Computed values

Compound & Case & Method & Remark & Result \\
\hline
the gas-phase addition MoO2(acac)2 + H2O → MoO(acac)2(OH)2 & acac: acetylacetonate & transition-state theory with Eckart tunneling on PW6B95-D3(BJ)//ωB97X-D3(BJ) & not checked against measurements; may be far slower at low pressure & base-10 logarithm of the limiting high-pressure rate constant k$_∞$ in cm³ molecule⁻¹ s⁻¹ at 100 °C -30.1; base-10 logarithm of the limiting high-pressure rate constant k$_∞$ in cm³ molecule⁻¹ s⁻¹ at 200 °C -26.8; base-10 logarithm of the limiting high-pressure rate constant k$_∞$ in cm³ molecule⁻¹ s⁻¹ at 300 °C -24.6; base-10 logarithm of the limiting high-pressure rate constant k$_∞$ in cm³ molecule⁻¹ s⁻¹ at 400 °C -23.0 \\
gas-phase oxidative addition Ru(C2H5)Cp(CO) + SiH2Cl2 → Ru(SiH2Cl)(C2H5)CpCl(CO) & - & transition-state theory with Eckart tunneling on r²SCAN-D4//ωB97X-D3(BJ) & the same calculation in ωB97M-V missed its lab check on rates; part of the path wasn't followed, so the barrier may be higher; may be far slower at low pressure & base-10 logarithm of the limiting high-pressure rate constant k$_∞$ in cm³ molecule⁻¹ s⁻¹ at 100 °C -17.2; base-10 logarithm of the limiting high-pressure rate constant k$_∞$ in cm³ molecule⁻¹ s⁻¹ at 200 °C -16.9; base-10 logarithm of the limiting high-pressure rate constant k$_∞$ in cm³ molecule⁻¹ s⁻¹ at 300 °C -16.6; base-10 logarithm of the limiting high-pressure rate constant k$_∞$ in cm³ molecule⁻¹ s⁻¹ at 400 °C -16.4 \\
gas-phase abstraction Ru(C2H5)Cp(CO)2 + H → Ru(C2H4)Cp(CO)2 + H2 & - & transition-state theory with Eckart tunneling on r²SCAN-D4//ωB97X-D3(BJ) & not checked against measurements & base-10 logarithm of the limiting high-pressure rate constant k$_∞$ in cm³ molecule⁻¹ s⁻¹ at 100 °C -9.9; base-10 logarithm of the limiting high-pressure rate constant k$_∞$ in cm³ molecule⁻¹ s⁻¹ at 200 °C -10.1; base-10 logarithm of the limiting high-pressure rate constant k$_∞$ in cm³ molecule⁻¹ s⁻¹ at 300 °C -10.1; base-10 logarithm of the limiting high-pressure rate constant k$_∞$ in cm³ molecule⁻¹ s⁻¹ at 400 °C -10.2 \\
gas-phase reaction H2O + cyclo[OSiH2OSiH2] → HOSiH2OSiH2OH & second reactant: a molecular model of a siloxane ring of two Si; surface modeled: silica & transition-state theory with Eckart tunneling on PBE0-D3(BJ)//ωB97X-D3(BJ) & not checked against measurements & base-10 logarithm of the limiting high-pressure rate constant k$_∞$ in cm³ molecule⁻¹ s⁻¹ at 100 °C -18.8; base-10 logarithm of the limiting high-pressure rate constant k$_∞$ in cm³ molecule⁻¹ s⁻¹ at 200 °C -17.5; base-10 logarithm of the limiting high-pressure rate constant k$_∞$ in cm³ molecule⁻¹ s⁻¹ at 300 °C -16.7; base-10 logarithm of the limiting high-pressure rate constant k$_∞$ in cm³ molecule⁻¹ s⁻¹ at 400 °C -16.1 \\
protolytic cleavage of a ligand from TaF$_5$ by HN(CH$_3$)$_2$ yielding Ta(N(CH$_3$)$_2$)F$_4$ and HF in the gas phase & - & transition-state theory with Eckart tunneling on PW6B95-D3(BJ)//ωB97X-D3(BJ) & the same calculation in ωB97M-V missed its lab check on rates; the pair may be trapped as a complex & base-10 logarithm of the limiting high-pressure rate constant k$_∞$ in cm³ molecule⁻¹ s⁻¹ at 100 °C -19.6; base-10 logarithm of the limiting high-pressure rate constant k$_∞$ in cm³ molecule⁻¹ s⁻¹ at 200 °C -18.3; base-10 logarithm of the limiting high-pressure rate constant k$_∞$ in cm³ molecule⁻¹ s⁻¹ at 300 °C -17.4; base-10 logarithm of the limiting high-pressure rate constant k$_∞$ in cm³ molecule⁻¹ s⁻¹ at 400 °C -16.7 \\
the gas-phase abstraction Ga(CH3)3 + Cl → Ga(CH2)(CH3)2 + HCl & - & transition-state theory with Eckart tunneling on ωB97M-V//ωB97X-D3(BJ) & overstated, as the saddle lies below the reactants; the pair may be trapped as a complex & base-10 logarithm of the limiting high-pressure rate constant k$_∞$ in cm³ molecule⁻¹ s⁻¹ at 100 °C -9.5; base-10 logarithm of the limiting high-pressure rate constant k$_∞$ in cm³ molecule⁻¹ s⁻¹ at 200 °C -9.8; base-10 logarithm of the limiting high-pressure rate constant k$_∞$ in cm³ molecule⁻¹ s⁻¹ at 300 °C -10.0; base-10 logarithm of the limiting high-pressure rate constant k$_∞$ in cm³ molecule⁻¹ s⁻¹ at 400 °C -10.2 \\
gas-phase ligand exchange Rh(acac)(cod) + AlH3 → RhH(cod) + AlH2(acac) & acac: acetylacetonate, cod: 1,5-cyclooctadiene & transition-state theory with Eckart tunneling on PBE0-D3(BJ)//ωB97X-D3(BJ) & not checked against measurements; in ωB97M-V at 300 °C it's limited by collisions, so only an upper bound; a lower saddle may exist; overstated, as the saddle lies below the reactants; the pair may be trapped as a complex & base-10 logarithm of the limiting high-pressure rate constant k$_∞$ in cm³ molecule⁻¹ s⁻¹ at 100 °C -9.4; base-10 logarithm of the limiting high-pressure rate constant k$_∞$ in cm³ molecule⁻¹ s⁻¹ at 200 °C -9.3; base-10 logarithm of the limiting high-pressure rate constant k$_∞$ in cm³ molecule⁻¹ s⁻¹ at 300 °C -9.3; base-10 logarithm of the limiting high-pressure rate constant k$_∞$ in cm³ molecule⁻¹ s⁻¹ at 400 °C -9.2 \\
homogeneous gas-phase protolytic reaction between WCl$_6$ and HI producing WCl$_5$I and HCl & - & transition-state theory with Eckart tunneling on CCSD(T)//ωB97X-D3(BJ) & the same calculation in ωB97M-V missed its lab check on rates; its basis overbinds saddles with such heavy atoms, so the barrier is probably too low & base-10 logarithm of the limiting high-pressure rate constant k$_∞$ in cm³ molecule⁻¹ s⁻¹ at 100 °C -28.7; base-10 logarithm of the limiting high-pressure rate constant k$_∞$ in cm³ molecule⁻¹ s⁻¹ at 200 °C -25.2; base-10 logarithm of the limiting high-pressure rate constant k$_∞$ in cm³ molecule⁻¹ s⁻¹ at 300 °C -22.9; base-10 logarithm of the limiting high-pressure rate constant k$_∞$ in cm³ molecule⁻¹ s⁻¹ at 400 °C -21.2 \\
gas-phase ligand exchange between Rh(CH$_2$CHCH$_2$)$_3$ and AlH$_3$ to form RhH(CH$_2$CHCH$_2$)$_2$ and AlH$_2$(CH$_2$CHCH$_2$) & - & transition-state theory with Eckart tunneling on ωB97M-V//ωB97X-D3(BJ) & not checked against measurements; one step's saddle wasn't found in DFT; overstated, as the saddle lies below the reactants; the pair may be trapped as a complex & base-10 logarithm of the limiting high-pressure rate constant k$_∞$ in cm³ molecule⁻¹ s⁻¹ at 100 °C -13.3; base-10 logarithm of the limiting high-pressure rate constant k$_∞$ in cm³ molecule⁻¹ s⁻¹ at 200 °C -13.4; base-10 logarithm of the limiting high-pressure rate constant k$_∞$ in cm³ molecule⁻¹ s⁻¹ at 300 °C -13.5; base-10 logarithm of the limiting high-pressure rate constant k$_∞$ in cm³ molecule⁻¹ s⁻¹ at 400 °C -13.5 \\
gas-phase reaction Ru(chd)(CO)2 + cyclo[NHSiH2NHSiH2] → RuH(cyclo[NSiH2NHSiH2])(chd)(CO)2 & second reactant: a molecular model of a silazane ring of two Si; surface modeled: silicon nitride; chd: 1,3-cyclohexadiene & transition-state theory with Eckart tunneling on r²SCAN-D4//ωB97X-D3(BJ) & not checked against measurements; the pair has a much lower bound form, so the molecule may stay on the site instead; a structure keeps a stray imaginary mode & base-10 logarithm of the limiting high-pressure rate constant k$_∞$ in cm³ molecule⁻¹ s⁻¹ at 100 °C -24.1; base-10 logarithm of the limiting high-pressure rate constant k$_∞$ in cm³ molecule⁻¹ s⁻¹ at 200 °C -22.3; base-10 logarithm of the limiting high-pressure rate constant k$_∞$ in cm³ molecule⁻¹ s⁻¹ at 300 °C -21.1; base-10 logarithm of the limiting high-pressure rate constant k$_∞$ in cm³ molecule⁻¹ s⁻¹ at 400 °C -20.2 \\
the gas-phase protolysis SiH2I2 + HI → SiHI3 + H2 & - & transition-state theory with Eckart tunneling on PBE0-D3(BJ)//ωB97X-D3(BJ) & the same calculation in ωB97M-V missed its lab check on rates & base-10 logarithm of the limiting high-pressure rate constant k$_∞$ in cm³ molecule⁻¹ s⁻¹ at 100 °C -32.2; base-10 logarithm of the limiting high-pressure rate constant k$_∞$ in cm³ molecule⁻¹ s⁻¹ at 200 °C -28.1; base-10 logarithm of the limiting high-pressure rate constant k$_∞$ in cm³ molecule⁻¹ s⁻¹ at 300 °C -25.4; base-10 logarithm of the limiting high-pressure rate constant k$_∞$ in cm³ molecule⁻¹ s⁻¹ at 400 °C -23.5 \\
the gas-phase ligand exchange SiF4 + Si2H6 → SiHF3 + SiH3SiH2F & - & transition-state theory with Eckart tunneling on CCSD(T)//ωB97X-D3(BJ) & not checked against measurements & base-10 logarithm of the limiting high-pressure rate constant k$_∞$ in cm³ molecule⁻¹ s⁻¹ at 100 °C -39.9; base-10 logarithm of the limiting high-pressure rate constant k$_∞$ in cm³ molecule⁻¹ s⁻¹ at 200 °C -34.3; base-10 logarithm of the limiting high-pressure rate constant k$_∞$ in cm³ molecule⁻¹ s⁻¹ at 300 °C -30.7; base-10 logarithm of the limiting high-pressure rate constant k$_∞$ in cm³ molecule⁻¹ s⁻¹ at 400 °C -28.1 \\
reaction of TaF$_5$ with SiH$_2$Cl$_2$ to form Ta(SiHCl$_2$)F$_4$ and HF in the gas phase & - & transition-state theory with Eckart tunneling on PW6B95-D3(BJ)//ωB97X-D3(BJ) & not checked against measurements & base-10 logarithm of the limiting high-pressure rate constant k$_∞$ in cm³ molecule⁻¹ s⁻¹ at 100 °C -38.0; base-10 logarithm of the limiting high-pressure rate constant k$_∞$ in cm³ molecule⁻¹ s⁻¹ at 200 °C -33.0; base-10 logarithm of the limiting high-pressure rate constant k$_∞$ in cm³ molecule⁻¹ s⁻¹ at 300 °C -29.7; base-10 logarithm of the limiting high-pressure rate constant k$_∞$ in cm³ molecule⁻¹ s⁻¹ at 400 °C -27.4 \\
gas-phase reaction Hf(CH3O)(MeCp)2(CH3) + SiH(NH2)3 → HfH(CH3O)(MeCp)2 + Si(CH3)(NH2)3 & second reactant: a molecular model of a hydride on nitride; surface modeled: silicon nitride & transition-state theory with Eckart tunneling on PW6B95-D3(BJ)//ωB97X-D3(BJ) & not checked against measurements & base-10 logarithm of the limiting high-pressure rate constant k$_∞$ in cm³ molecule⁻¹ s⁻¹ at 100 °C -28.4; base-10 logarithm of the limiting high-pressure rate constant k$_∞$ in cm³ molecule⁻¹ s⁻¹ at 200 °C -26.0; base-10 logarithm of the limiting high-pressure rate constant k$_∞$ in cm³ molecule⁻¹ s⁻¹ at 300 °C -24.5; base-10 logarithm of the limiting high-pressure rate constant k$_∞$ in cm³ molecule⁻¹ s⁻¹ at 400 °C -23.4 \\
the gas-phase oxygen transfer Ni(CO)3 + N2O → NiO(CO)3 + N2 & - & transition-state theory with Eckart tunneling on r²SCAN-D4//ωB97X-D3(BJ) & the same calculation in ωB97M-V missed its lab check on rates; needs a change of spin, so may be far slower; a far lower saddle may exist; a path in another spin may be far faster & log10 k (k in cm³ molecule⁻¹ s⁻¹, 100 °C, triplet path, high-pressure limit) -44.5; log10 k (k in cm³ molecule⁻¹ s⁻¹, 200 °C, triplet path, high-pressure limit) -37.6; log10 k (k in cm³ molecule⁻¹ s⁻¹, 300 °C, triplet path, high-pressure limit) -33.2; log10 k (k in cm³ molecule⁻¹ s⁻¹, 400 °C, triplet path, high-pressure limit) -30.0 \\
gas-phase reaction Hf(CH3)2Cp2 + SiH3OH → Hf(OSiH3)(CH3)Cp2 + CH4 & second reactant: a molecular model of a lone silanol, in its smallest model; surface modeled: silica & transition-state theory with Eckart tunneling on PW6B95-D3(BJ)//ωB97X-D3(BJ) & not checked against measurements & base-10 logarithm of the limiting high-pressure rate constant k$_∞$ in cm³ molecule⁻¹ s⁻¹ at 100 °C -17.6; base-10 logarithm of the limiting high-pressure rate constant k$_∞$ in cm³ molecule⁻¹ s⁻¹ at 200 °C -17.3; base-10 logarithm of the limiting high-pressure rate constant k$_∞$ in cm³ molecule⁻¹ s⁻¹ at 300 °C -17.1; base-10 logarithm of the limiting high-pressure rate constant k$_∞$ in cm³ molecule⁻¹ s⁻¹ at 400 °C -17.0 \\
the gas-phase silylation RhCl(CO)2 + Si2H6 → Rh(SiH3)(CO)2 + SiH3Cl & - & transition-state theory with Eckart tunneling on CCSD(T)//ωB97X-D3(BJ) & not checked against measurements; in ωB97M-V at 300 °C it's limited by collisions, so only an upper bound; overstated, as the saddle lies below the reactants; its basis overbinds saddles with such heavy atoms, so the barrier is probably too low & base-10 logarithm of the limiting high-pressure rate constant k$_∞$ in cm³ molecule⁻¹ s⁻¹ at 100 °C -9.5; base-10 logarithm of the limiting high-pressure rate constant k$_∞$ in cm³ molecule⁻¹ s⁻¹ at 200 °C -9.4; base-10 logarithm of the limiting high-pressure rate constant k$_∞$ in cm³ molecule⁻¹ s⁻¹ at 300 °C -9.4; base-10 logarithm of the limiting high-pressure rate constant k$_∞$ in cm³ molecule⁻¹ s⁻¹ at 400 °C -9.4 \\
gas-phase abstraction SiH(N(CH3)2)3 + H → Si(N(CH3)2)3 + H2 & - & transition-state theory with Eckart tunneling on r²SCAN-D4//ωB97X-D3(BJ) & part of the path wasn't followed, so the barrier may be higher & base-10 logarithm of the limiting high-pressure rate constant k$_∞$ in cm³ molecule⁻¹ s⁻¹ at 100 °C -8.7; base-10 logarithm of the limiting high-pressure rate constant k$_∞$ in cm³ molecule⁻¹ s⁻¹ at 200 °C -8.7; base-10 logarithm of the limiting high-pressure rate constant k$_∞$ in cm³ molecule⁻¹ s⁻¹ at 300 °C -8.8; base-10 logarithm of the limiting high-pressure rate constant k$_∞$ in cm³ molecule⁻¹ s⁻¹ at 400 °C -8.9 \\
the gas-phase protolysis Rh(Me-amd)(CO)2 + HCl → RhCl(CO)2 + HMe-amd & HMe-amd: N,N'-dimethylacetamidine, Me-amd: N,N'-dimethylacetamidinate & transition-state theory with Eckart tunneling on PBE0-D3(BJ)//ωB97X-D3(BJ) & the same calculation in ωB97M-V missed its lab check on rates; overstated, as the saddle lies below the reactants; the pair may be trapped as a complex & base-10 logarithm of the limiting high-pressure rate constant k$_∞$ in cm³ molecule⁻¹ s⁻¹ at 100 °C -13.3; base-10 logarithm of the limiting high-pressure rate constant k$_∞$ in cm³ molecule⁻¹ s⁻¹ at 200 °C -12.0; base-10 logarithm of the limiting high-pressure rate constant k$_∞$ in cm³ molecule⁻¹ s⁻¹ at 300 °C -12.0; base-10 logarithm of the limiting high-pressure rate constant k$_∞$ in cm³ molecule⁻¹ s⁻¹ at 400 °C -12.2 \\
the gas-phase reaction Hf(CH3O)3Cp + Si(NH2)4 → Hf(CH3O)3(NH2) + Si(NH2)3(cyclo[CHCHCHCHCH]) & second reactant: a molecular model of an amino group; surface modeled: silicon nitride & transition-state theory with Eckart tunneling on ωB97M-V//ωB97X-D3(BJ) & not checked against measurements; another of the model's groups binds in the highest saddle, which may lie too low & base-10 logarithm of the limiting high-pressure rate constant k$_∞$ in cm³ molecule⁻¹ s⁻¹ at 100 °C -29.5; base-10 logarithm of the limiting high-pressure rate constant k$_∞$ in cm³ molecule⁻¹ s⁻¹ at 200 °C -26.9; base-10 logarithm of the limiting high-pressure rate constant k$_∞$ in cm³ molecule⁻¹ s⁻¹ at 300 °C -25.1; base-10 logarithm of the limiting high-pressure rate constant k$_∞$ in cm³ molecule⁻¹ s⁻¹ at 400 °C -23.9 \\
bimolecular oxidative-addition reaction between MoCl$_4$(g) and H$_2$O(g) producing MoH(OH)Cl$_4$(g) & - & transition-state theory with Eckart tunneling on r²SCAN-D4//ωB97X-D3(BJ) & the same calculation in ωB97M-V missed its lab check on rates; needs a change of spin, so may be far slower; may be far slower at low pressure & log10(k$_∞$/cm³ molecule⁻¹ s⁻¹) at 100 °C on the singlet surface -37.8; log10(k$_∞$/cm³ molecule⁻¹ s⁻¹) at 200 °C on the singlet surface -32.7; log10(k$_∞$/cm³ molecule⁻¹ s⁻¹) at 300 °C on the singlet surface -29.3; log10(k$_∞$/cm³ molecule⁻¹ s⁻¹) at 400 °C on the singlet surface -26.8 \\
gas-phase silylation Ir(CH2CHCHCH2)Cp + SiH4 → Ir(CH2CHCHCH2)(SiH3) + CpH & - & transition-state theory with Eckart tunneling on ωB97M-V//ωB97X-D3(BJ) & not checked against measurements; in ωB97M-V at 300 °C it's limited by the products' separation, so only an upper bound & base-10 logarithm of the limiting high-pressure rate constant k$_∞$ in cm³ molecule⁻¹ s⁻¹ at 100 °C -35.1; base-10 logarithm of the limiting high-pressure rate constant k$_∞$ in cm³ molecule⁻¹ s⁻¹ at 200 °C -29.0; base-10 logarithm of the limiting high-pressure rate constant k$_∞$ in cm³ molecule⁻¹ s⁻¹ at 300 °C -25.0; base-10 logarithm of the limiting high-pressure rate constant k$_∞$ in cm³ molecule⁻¹ s⁻¹ at 400 °C -22.5 \\
gas-phase reaction SiCl(CH3)3 + Si(OH)(OSiH3)3 → Si(CH3)3(OSi(OSiH3)3) + HCl & second reactant: a molecular model of a lone silanol; surface modeled: silica & transition-state theory with Eckart tunneling on r²SCAN-D4//ωB97X-D3(BJ) & not checked against measurements & base-10 logarithm of the limiting high-pressure rate constant k$_∞$ in cm³ molecule⁻¹ s⁻¹ at 100 °C -30.9; base-10 logarithm of the limiting high-pressure rate constant k$_∞$ in cm³ molecule⁻¹ s⁻¹ at 200 °C -27.9; base-10 logarithm of the limiting high-pressure rate constant k$_∞$ in cm³ molecule⁻¹ s⁻¹ at 300 °C -25.9; base-10 logarithm of the limiting high-pressure rate constant k$_∞$ in cm³ molecule⁻¹ s⁻¹ at 400 °C -24.5 \\
the gas-phase ligand exchange BCl3 + Al(CH3)3 → BCl2CH3 + Al(CH3)2Cl & - & transition-state theory with Eckart tunneling on CCSD(T)//ωB97X-D3(BJ) & not checked against measurements; overstated, as the saddle lies below the reactants & base-10 logarithm of the limiting high-pressure rate constant k$_∞$ in cm³ molecule⁻¹ s⁻¹ at 100 °C -16.0; base-10 logarithm of the limiting high-pressure rate constant k$_∞$ in cm³ molecule⁻¹ s⁻¹ at 200 °C -15.7; base-10 logarithm of the limiting high-pressure rate constant k$_∞$ in cm³ molecule⁻¹ s⁻¹ at 300 °C -15.4; base-10 logarithm of the limiting high-pressure rate constant k$_∞$ in cm³ molecule⁻¹ s⁻¹ at 400 °C -15.2 \\
gas-phase ligand exchange between Si(CH$_3$)$_4$ and AlH$_3$ to form SiH(CH$_3$)$_3$ and AlH$_2$(CH$_3$) & - & transition-state theory with Eckart tunneling on PBE0-D3(BJ)//ωB97X-D3(BJ) & not checked against measurements & base-10 logarithm of the limiting high-pressure rate constant k$_∞$ in cm³ molecule⁻¹ s⁻¹ at 100 °C -24.7; base-10 logarithm of the limiting high-pressure rate constant k$_∞$ in cm³ molecule⁻¹ s⁻¹ at 200 °C -22.4; base-10 logarithm of the limiting high-pressure rate constant k$_∞$ in cm³ molecule⁻¹ s⁻¹ at 300 °C -20.8; base-10 logarithm of the limiting high-pressure rate constant k$_∞$ in cm³ molecule⁻¹ s⁻¹ at 400 °C -19.7 \\
abstraction reaction WF$_6$ + SiCl$_3$ → WF$_5$ + SiCl$_3$F in the gas phase & - & transition-state theory with Eckart tunneling on PBE0-D3(BJ)//ωB97X-D3(BJ) & not checked against measurements; strong spin-orbit coupling is left out & base-10 logarithm of the limiting high-pressure rate constant k$_∞$ in cm³ molecule⁻¹ s⁻¹ at 100 °C -14.6; base-10 logarithm of the limiting high-pressure rate constant k$_∞$ in cm³ molecule⁻¹ s⁻¹ at 200 °C -14.5; base-10 logarithm of the limiting high-pressure rate constant k$_∞$ in cm³ molecule⁻¹ s⁻¹ at 300 °C -14.4; base-10 logarithm of the limiting high-pressure rate constant k$_∞$ in cm³ molecule⁻¹ s⁻¹ at 400 °C -14.4 \\
the gas-phase silylation MoO2F2 + SiHCl3 → MoO2(SiCl3)F + HF & - & transition-state theory with Eckart tunneling on r²SCAN-D4//ωB97X-D3(BJ) & not checked against measurements & base-10 logarithm of the limiting high-pressure rate constant k$_∞$ in cm³ molecule⁻¹ s⁻¹ at 100 °C -38.1; base-10 logarithm of the limiting high-pressure rate constant k$_∞$ in cm³ molecule⁻¹ s⁻¹ at 200 °C -33.2; base-10 logarithm of the limiting high-pressure rate constant k$_∞$ in cm³ molecule⁻¹ s⁻¹ at 300 °C -29.9; base-10 logarithm of the limiting high-pressure rate constant k$_∞$ in cm³ molecule⁻¹ s⁻¹ at 400 °C -27.6 \\
gas-phase reaction Hf(CH3)2Cp2 + cyclo[CH2SiH2CH2SiH2] → Hf(CH2SiH2CH2SiH2CH3)(CH3)Cp2 & second reactant: a molecular model of a carbosilane ring of two Si; surface modeled: a low-k organosilicate & transition-state theory with Eckart tunneling on r²SCAN-D4//ωB97X-D3(BJ) & not checked against measurements; another of the model's groups binds in the highest saddle, which may lie too low & base-10 logarithm of the limiting high-pressure rate constant k$_∞$ in cm³ molecule⁻¹ s⁻¹ at 100 °C -39.9; base-10 logarithm of the limiting high-pressure rate constant k$_∞$ in cm³ molecule⁻¹ s⁻¹ at 200 °C -35.2; base-10 logarithm of the limiting high-pressure rate constant k$_∞$ in cm³ molecule⁻¹ s⁻¹ at 300 °C -32.0; base-10 logarithm of the limiting high-pressure rate constant k$_∞$ in cm³ molecule⁻¹ s⁻¹ at 400 °C -29.8 \\
the gas-phase protolysis HfCl4 + HI → HfCl3I + HCl & - & transition-state theory with Eckart tunneling on CCSD(T)//ωB97X-D3(BJ) & the same calculation in ωB97M-V missed its lab check on rates; its basis overbinds saddles with such heavy atoms, so the barrier is probably too low & base-10 logarithm of the limiting high-pressure rate constant k$_∞$ in cm³ molecule⁻¹ s⁻¹ at 100 °C -18.2; base-10 logarithm of the limiting high-pressure rate constant k$_∞$ in cm³ molecule⁻¹ s⁻¹ at 200 °C -17.1; base-10 logarithm of the limiting high-pressure rate constant k$_∞$ in cm³ molecule⁻¹ s⁻¹ at 300 °C -16.2; base-10 logarithm of the limiting high-pressure rate constant k$_∞$ in cm³ molecule⁻¹ s⁻¹ at 400 °C -15.7 \\
addition reaction CrO$_2$Cl$_2$ + NH$_3$ → CrO(NH$_2$)(OH)Cl$_2$ in the gas phase & - & transition-state theory with Eckart tunneling on ωB97M-V//ωB97X-D3(BJ) & not checked against measurements; may be far slower at low pressure & base-10 logarithm of the limiting high-pressure rate constant k$_∞$ in cm³ molecule⁻¹ s⁻¹ at 100 °C -33.9; base-10 logarithm of the limiting high-pressure rate constant k$_∞$ in cm³ molecule⁻¹ s⁻¹ at 200 °C -29.7; base-10 logarithm of the limiting high-pressure rate constant k$_∞$ in cm³ molecule⁻¹ s⁻¹ at 300 °C -26.8; base-10 logarithm of the limiting high-pressure rate constant k$_∞$ in cm³ molecule⁻¹ s⁻¹ at 400 °C -24.8 \\
bimolecular oxidative-addition reaction between RhCl(CO)(g) and HI(g) producing RhHClI(CO)(g) & - & transition-state theory with Eckart tunneling on ωB97M-V//ωB97X-D3(BJ) & this method missed its lab check on rates; needs a change of spin, so may be far slower; overstated, as the saddle lies below the reactants; may be far slower at low pressure & log10(k$_∞$/cm³ molecule⁻¹ s⁻¹) at 100 °C on the singlet surface -9.6; log10(k$_∞$/cm³ molecule⁻¹ s⁻¹) at 200 °C on the singlet surface -9.8; log10(k$_∞$/cm³ molecule⁻¹ s⁻¹) at 300 °C on the singlet surface -10.1; log10(k$_∞$/cm³ molecule⁻¹ s⁻¹) at 400 °C on the singlet surface -10.3 \\
gas-phase abstraction Pt(MeCp)(CH3)3 + CH3 → Pt(cyclo[C(CH2)CHCHCHCH])(CH3)3 + CH4 & - & transition-state theory with Eckart tunneling on PW6B95-D3(BJ)//ωB97X-D3(BJ) & not checked against measurements & base-10 logarithm of the limiting high-pressure rate constant k$_∞$ in cm³ molecule⁻¹ s⁻¹ at 100 °C -16.9; base-10 logarithm of the limiting high-pressure rate constant k$_∞$ in cm³ molecule⁻¹ s⁻¹ at 200 °C -16.3; base-10 logarithm of the limiting high-pressure rate constant k$_∞$ in cm³ molecule⁻¹ s⁻¹ at 300 °C -15.8; base-10 logarithm of the limiting high-pressure rate constant k$_∞$ in cm³ molecule⁻¹ s⁻¹ at 400 °C -15.4 \\